Simulation summary

When cubic Ta2LaNaO6 (Fm-3m) is calculated with MACE-MPA-0 (machine-learned potential), the longitudinal acoustic velocity (polycrystalline average) is 6.032 km/s, the shear sound speed (polycrystalline) is 2.767 km/s and the Debye temperature from elastic wave velocities is 394.6 K.
When cubic Ga6Zr (Fm-3m) is calculated with PET-MAD-S 1.6 (machine-learned potential), the longitudinal acoustic velocity (polycrystalline average) is 4.512 km/s, the shear sound speed (polycrystalline) is 2.626 km/s and the Debye temperature from elastic wave velocities is 328.0 K.
When tetragonal GaAlMn2 (P4/mmm) is calculated with r2SCAN meta-GGA, the longitudinal acoustic velocity (polycrystalline average) is 6.073 km/s, the shear sound speed (polycrystalline) is 3.701 km/s and the Debye temperature from elastic wave velocities is 512.2 K.
We ran r2SCAN+rVV10 on SnSe (P63/mmc) and found that its longitudinal acoustic velocity (polycrystalline average) is 3.645 km/s, its shear sound speed (polycrystalline) is 1.933 km/s and its Debye temperature from elastic wave velocities is 213.9 K. When SnSe (Pnma) is measured, the transverse speed of sound is 1250 m/s (ultrasonic pulse echo). When SnSe (orthorhombic distorted rock salt, Pnma) is measured, the Debye temperature is 188 K (300 K). When SnSe (α, Pnma) is measured, the longitudinal speed of sound is 2717 m/s.